{"formula": "Zr₂B", "sg": "R3̄m, #166", "xc": "r2SCAN", "atomic volume [Å^3/atom]": 17.0}
{"formula": "Rb₂Cu₂ThS₄", "sg": "C2/m, #12", "xc": "r2SCAN", "atomic volume [Å^3/atom]": 24.4}